We ran r2SCAN-L on orthorhombic GaB3P4 (space group Amm2) and found that its alloy formation enthalpy from the P42/mnm parent compounds GaP and BP is 187.5 meV per atom.